Computed values

* (210)-oriented CoSc2Zr surface (space group Pnma), NSP calculation: PBEsol work function φ 3.28 eV
* (01-15)-oriented As2CdSn2 surface (space group R-3m): r2SCAN+rVV10 work function φ 4.24 eV
* (31-1)-oriented CuHf2Si2 surface (space group C2/m): r2SCAN work function φ 4.29 eV
* (111)-oriented As2FeV surface (space group Pbcn): r2SCAN work function φ 4.66 eV
* (201)-oriented BGaTa4 surface (space group P4/nbm): r2SCAN work function φ 3.93 eV
* (110)-oriented B2Ir5Mg2Zn surface (space group P4/mbm): r2SCAN work function φ 4.40 eV
* (10-14)-oriented Cu6Ge surface (space group R-3m): r2SCAN work function φ 4.44 eV
* Cu2Mo3Se4 (space group P-1), (1-10) surface: r2SCAN work function φ 5.13 eV
* (100)-oriented Au2BaBi2 surface (space group P21/m): r2SCAN+rVV10 work function φ 3.89 eV
* (110)-oriented antiperovskite AlCNd3 surface: r2SCAN work function φ 2.21 eV
* Ga2Se3 (gallium sesquiselenide) (space group R-3m), (0001) facet: r2SCAN+rVV10 work function φ 6.10 eV
* ThAl2 (space group P6/mmm), (10-12) surface: LDA work function φ 3.76 eV
* (10-10)-oriented MoN2Zn surface (space group P63mc): r2SCAN work function φ 4.81 eV
* NbTe3 (space group P21/m), (201) surface: rev-vdW-DF2 work function φ 4.99 eV
* (110)-oriented B2 CaPd surface: r2SCAN work function φ 3.10 eV
* Mg3Ag2 (space group R-3m), (11-20) surface: r2SCAN work function φ 4.04 eV